Calculated properties

- YPtGa(101) surface (No. 62): r²SCAN surface energy γ 1.23 J/m^2
- zinc diphosphide(011) surface (No. 44): r²SCAN surface energy γ 0.50 J/m^2
- Co7NiSi16(111) surface (No. 225), spin polarization neglected: PBEsol surface energy γ 1.70 J/m^2
- MgNi2Sb (P63/mmc), (0001) surface, no spin: r²SCAN surface energy γ 1.14 J/m^2